Simulation summary

At the DFT-HSE06 level, Ti7Cu3Al4 [P4mm] shows a mean density of states in a window of roughly ±0.4 eV centred on E<sub>F</sub> of 0.652 states/eV per atom.
At the DFT-r2SCAN level, HgAu<sub>2</sub>Li<sub>2</sub>Hf [Cm] shows a mean density of states in a window of roughly ±0.4 eV centred on E<sub>F</sub> of 0.371 states/eV per atom, a polycrystalline shear modulus in the Voigt-Reuss-Hill approximation of 21.98 GPa, a VRH-averaged elastic modulus E of 59.11 GPa, a highest Γ-point phonon frequency of the simulation cell of 387.6 1/cm, a Poisson's ratio (Voigt–Reuss–Hill average) of 0.345 and an aggregate compressional wave velocity V<sub>P</sub> of 2.761 km/s.
At the DFT-PBEsol level, the point defect Zr<sub>Ti</sub> (site 2 of 3) in VTi<sub>3</sub>O<sub>6</sub> [Pm] (1 in 9) shows a mean density of states in a window of roughly ±0.4 eV centred on E<sub>F</sub> of 0.476 states/eV per atom, a degree of spin polarisation around E<sub>F</sub> of -0.85 %, a net spin magnetization integrated over the cell of 2.6 Bohr magnetons and a maximum local spin moment of 1.333 Bohr magnetons.
According to DFT-PBEsol, the neutral point defect Va<sub>Zn</sub> in Ga<sub>2</sub>Zn<sub>3</sub>Sr [P6/mmm] (36-atom cell) has a mean density of states in a window of roughly ±0.4 eV centred on E<sub>F</sub> of 0.348 states/eV per atom.
At the DFT (LDA) level, NiTi<sub>2</sub>Si<sub>2</sub> [P4/mbm] shows a mean density of states in a window of roughly ±0.4 eV centred on E<sub>F</sub> of 0.599 states/eV per atom.
According to DFT-PBEsol, the neutral point defect Va<sub>Pt</sub> (4-fold site) in Pt<sub>2</sub>BaAs<sub>2</sub> [I4/mmm] (30-atom cell) has a mean density of states in a window of roughly ±0.4 eV centred on E<sub>F</sub> of 0.378 states/eV per atom.
According to rVV10, Pt3NiSe8 [R-3m] has a mean density of states in a window of roughly ±0.4 eV centred on E<sub>F</sub> of 0.288 states/eV per atom.
At the PBEsol+SOC level, the point defect Au<sub>Ag</sub> (site 5 of 5) in Cu<sub>3</sub>Ag<sub>5</sub>Co<sub>4</sub> [P3m1] (20% Au) shows a mean density of states in a window of roughly ±0.4 eV centred on E<sub>F</sub> of 0.760 states/eV per atom, a net spin magnetization integrated over the cell of 6.833 Bohr magnetons, a maximum local spin moment of 1.756 Bohr magnetons and a maximum absolute local orbital moment of 0.114 Bohr magnetons.
According to DFT-PBEsol, Ag substituting for Ir in NbIr [P4/mmm] (1 in 16) has a mean density of states in a window of roughly ±0.4 eV centred on E<sub>F</sub> of 0.781 states/eV per atom.
At the optB88-vdW level, the neutral point defect Pd<sub>Cu</sub> in Sn<sub>4</sub>CuPd [Fmmm] (24-atom cell) shows a mean density of states in a window of roughly ±0.4 eV centred on E<sub>F</sub> of 0.424 states/eV per atom.
At the r²SCAN+SOC level, a neutral Ti-on-Al antisite in Ti2Pt2Cu2InAl [P-4m2] (32-atom cell) shows a mean density of states in a window of roughly ±0.4 eV centred on E<sub>F</sub> of 0.408 states/eV per atom.
At the BLYP level, the neutral point defect Va<sub>Pb</sub> in Pb<sub>3</sub>NiY<sub>5</sub> [P6<sub>3</sub>/mcm] (36-atom cell) shows a mean density of states in a window of roughly ±0.4 eV centred on E<sub>F</sub> of 0.838 states/eV per atom.
According to BEEF-vdW, BiAgAuSe<sub>3</sub> [P2<sub>1</sub>/m] has a mean density of states in a window of roughly ±0.4 eV centred on E<sub>F</sub> of 0.421 states/eV per atom.
According to GAM, the neutral point defect Nb<sub>Zr</sub> in NbTi<sub>3</sub>ZrN<sub>5</sub> [R3m] (40-atom cell) (remark: doubtful: the cells may differ in a second way, such as a distortion that only some of them made, so their differences needn't come from the stated change) has a mean density of states in a window of roughly ±0.4 eV centred on E<sub>F</sub> of 0.428 states/eV per atom.
According to DFT-r2SCAN, In substituting for Ga in YScCu2Ga2 [P-3m1] (1 in 12) has a mean density of states in a window of roughly ±0.4 eV centred on E<sub>F</sub> of 0.471 states/eV per atom.
According to r²SCAN+rVV10, Ga substituting for Al (next to 8 Al, 4 Co, 1 Cu and 1 Ru) in RuCo3CuAl3 [P4mm] (1 in 12) has a mean density of states in a window of roughly ±0.4 eV centred on E<sub>F</sub> of 0.560 states/eV per atom, a degree of spin polarisation around E<sub>F</sub> of -38.87 %, a net spin magnetization integrated over the cell of 17.32 Bohr magnetons and a maximum local spin moment of 1.997 Bohr magnetons.
At the DFT-r2SCAN level, ZnCa [Cmcm] shows a mean density of states in a window of roughly ±0.4 eV centred on E<sub>F</sub> of 0.719 states/eV per atom.
According to DFT-r2SCAN, Ir<sub>3</sub>Cr [Pm-3m] has a mean density of states in a window of roughly ±0.4 eV centred on E<sub>F</sub> of 0.688 states/eV per atom, a degree of spin polarisation around E<sub>F</sub> of 36.16 % and a maximum local spin moment of 2.389 Bohr magnetons.
At the r²SCAN+rVV10 level, the neutral point defect Va<sub>Ge</sub> (site 2 of 5) in SnGe<sub>7</sub> [C2/m] (32-atom cell) shows a mean density of states in a window of roughly ±0.4 eV centred on E<sub>F</sub> of 0.165 states/eV per atom.
At the r²SCAN+rVV10 level, a neutral Sb vacancy in NiSbO2 [C2221] (32-atom cell) (remark: doubtful: the average over energy may be far from the value at the Fermi level itself, and can even change the other way) shows a mean density of states in a window of roughly ±0.4 eV centred on E<sub>F</sub> of 0.120 states/eV per atom and a degree of spin polarisation around E<sub>F</sub> of -92.64 %.
According to TM, a neutral Bi-on-Zr antisite (next to 3 Bi, 2 Ga and 10 Zr) in Zr10Ga3Bi3 [P-62m] (32-atom cell) has a mean density of states in a window of roughly ±0.4 eV centred on E<sub>F</sub> of 0.700 states/eV per atom.
At the DFT-PBEsol level, CdCu<sub>2</sub>O<sub>4</sub> [Fd-3m] shows a mean density of states in a window of roughly ±0.4 eV centred on E<sub>F</sub> of 0.974 states/eV per atom.
According to DFT-r2SCAN, ZrV2WN2 [Pmma] has a mean density of states in a window of roughly ±0.4 eV centred on E<sub>F</sub> of 0.479 states/eV per atom.
At the DFT-r2SCAN level, PdRuCr<sub>2</sub>Nb<sub>4</sub> [Pm] shows a mean density of states in a window of roughly ±0.4 eV centred on E<sub>F</sub> of 0.754 states/eV per atom, a degree of spin polarisation around E<sub>F</sub> of -0.52 % and a maximum local spin moment of 2.258 Bohr magnetons.